compound, symmetry, case, method, remark, highest zone-center phonon frequency [cm⁻¹]
CaNi2Y, "P4/mmm, No. 123", on the lattice of CaYPt2, DFT (PBEsol), without LO-TO splitting, 196
Ca6S5, "C2/m, No. 12", -, PET-MAD-S 1.6+D3(BJ) (machine-learned potential), without LO-TO splitting, 266
ordered YW0.5Mo0.5, "P4mm, No. 99", -, PET-OMat-S (machine-learned potential), without LO-TO splitting, 226
V2MoPd, P4/nmm, -, DFT (PBEsol), without LO-TO splitting, 306
Au2LaZn2, "I4/mmm, No. 139", -, vdW-DF-cx, without LO-TO splitting, 178
ordered In2STe1.5Se0.5, "P1, No. 1", -, DFT (PBEsol), without LO-TO splitting, 324
Au4Al3, I4/mmm, -, DFT (r2SCAN), without LO-TO splitting, 349
ordered Cd0.75Mg0.25S, "Amm2, No. 38", -, DFT (PBEsol), without LO-TO splitting, 328
CdLaZnZr, "I4/mmm, No. 139", -, DFT (r2SCAN), without LO-TO splitting, 185
C2Nb3Sn2Ti, "P3m1, No. 156", -, PET-OMAD-S (machine-learned potential), without LO-TO splitting, 631
BiF6Tl, "R-3, No. 148", -1.2% biaxial strain in the (10-10) plane, DFT (PBEsol), without LO-TO splitting, 504
ordered In0.25Al0.75P0.25Sb0.75, "R3m, No. 160", -, DFT (r2SCAN), without LO-TO splitting, 358